Calculations on Co<sub>3</sub>P<sub>6</sub>O<sub>20</sub> in C222<sub>1</sub>, #20 with r2SCAN+U yield a mean Bader atomic volume of cobalt of 8.1 Å3, a mean Bader atomic volume of phosphorus of 2.9 Å3 and a mean Bader atomic volume of oxygen of 16.4 Å3. With r²SCAN, we obtain for Au<sub>2</sub>RhLa in C2/c, #15 a mean Bader atomic volume of lanthanum of 20.7 Å3, a mean Bader atomic volume of rhodium of 18.6 Å3 and a mean Bader atomic volume of gold of 22.6 Å3. With r²SCAN, we obtain for GaCu<sub>2</sub>Pt<sub>5</sub> in Pbam, #55 a mean Bader atomic volume of platinum of 16.7 Å3, a mean Bader atomic volume of copper of 10.0 Å3 and a mean Bader atomic volume of gallium of 10.0 Å3. Calculations on Ni<sub>2</sub>CaAs<sub>2</sub> in I4/mmm, #139 with r²SCAN yield a mean Bader atomic volume of calcium of 13.2 Å3, a mean Bader atomic volume of nickel of 13.4 Å3 and a mean Bader atomic volume of arsenic of 20.8 Å3. Calculations on AlInMg<sub>2</sub> in Pmmm, #47 with r²SCAN yield a mean Bader atomic volume of magnesium of 7.4 Å3, a mean Bader atomic volume of indium of 35.7 Å3 and a mean Bader atomic volume of aluminum of 32.4 Å3. Calculations on Pt<sub>9</sub>RuMg<sub>2</sub> in P4/mmm, #123 with r²SCAN yield a mean Bader atomic volume of magnesium of 4.9 Å3, a mean Bader atomic volume of ruthenium of 13.2 Å3 and a mean Bader atomic volume of platinum of 17.6 Å3. With r²SCAN, we obtain for silica (SiO<sub>2</sub>) in I4/mcm, #140 a mean Bader atomic volume of silicon of 2.7 Å3 and a mean Bader atomic volume of oxygen of 18.6 Å3. Calculations on anti-CdI2-type dititanium oxide with r²SCAN yield a mean Bader atomic volume of titanium of 13.0 Å3 and a mean Bader atomic volume of oxygen of 10.3 Å3. With r²SCAN, we obtain for silver hexathiohypodiphosphate (Ag<sub>2</sub>PS<sub>3</sub>) in P2<sub>1</sub>2<sub>1</sub>2<sub>1</sub>, #19 a mean Bader atomic volume of silver of 19.4 Å3, a mean Bader atomic volume of phosphorus of 11.4 Å3 and a mean Bader atomic volume of sulfur of 24.5 Å3. Calculations on Re<sub>3</sub>U<sub>2</sub>Si<sub>5</sub> in P4/mnc, #128 with r²SCAN yield a mean Bader atomic volume of uranium of 19.7 Å3, a mean Bader atomic volume of rhenium of 18.3 Å3 and a mean Bader atomic volume of silicon of 14.2 Å3. Calculations on Pt<sub>2</sub>SrO<sub>4</sub> in P-1, #2 with r²SCAN yield a mean Bader atomic volume of strontium of 16.5 Å3, a mean Bader atomic volume of platinum of 15.2 Å3 and a mean Bader atomic volume of oxygen of 11.6 Å3. With r2SCAN+U, we obtain for TlCrMoF6 in C2/c a mean Bader atomic volume of thallium of 32.1 Å3, a mean Bader atomic volume of chromium of 11.0 Å3, a mean Bader atomic volume of molybdenum of 13.3 Å3 and a mean Bader atomic volume of fluorine of 16.2 Å3. With r²SCAN, we obtain for Sn<sub>2</sub>MnLa<sub>6</sub>S<sub>14</sub> in P3, #143 a mean Bader atomic volume of lanthanum of 20.9 Å3, a mean Bader atomic volume of manganese of 11.7 Å3, a mean Bader atomic volume of tin of 16.7 Å3 and a mean Bader atomic volume of sulfur of 28.0 Å3. With r²SCAN, we obtain for FeAcPH in P4/nmm, #129 a mean Bader atomic volume of actinium of 23.9 Å3, a mean Bader atomic volume of iron of 12.6 Å3, a mean Bader atomic volume of phosphorus of 23.3 Å3 and a mean Bader atomic volume of hydrogen of 10.0 Å3. Calculations on Cr2TiTe4 in Cm with r²SCAN yield a mean Bader atomic volume of chromium of 13.0 Å3, a mean Bader atomic volume of titanium of 11.7 Å3 and a mean Bader atomic volume of tellurium of 34.9 Å3. Calculations on K3Tb(PO4)2 in P21/m with r²SCAN yield a mean Bader atomic volume of potassium of 17.9 Å3, a mean Bader atomic volume of terbium of 13.7 Å3, a mean Bader atomic volume of phosphorus of 2.7 Å3 and a mean Bader atomic volume of oxygen of 15.2 Å3.